Simulation summary

Within transition-state theory on r2SCAN+rVV10 (no better than guessing on published processes), the initial uptake of MoCl5 after the inhibitor bis(dimethylamino)dimethylsilane (100 Pa; a full layer wherever it stays) on bare Cu(111) vs. a-SiO2 (4.1 OH/nm²) (precursor partial pressure 10 Pa) (remark: this method missed its lab check on sticking probabilities; first steps on ideal surfaces, not a film's selectivity; one patch of a glass that a learned potential made; the slab has a lower form; this approach missed its lab check on selectivity) is found to have a log10 of the uptake rate on Cu(111) over that on SiO2 (250 °C) of 6.8.